We ran r2SCAN meta-GGA on an additional calcium atom in the amorphous Zr2Al2O7 matrix (+2 charge state, average over supercells) (remark: not checked against measurements; a learned potential made the glass; a lower path may be missing) and found that its migration barrier over 10 Å from the lowest-energy site is 4.27 eV.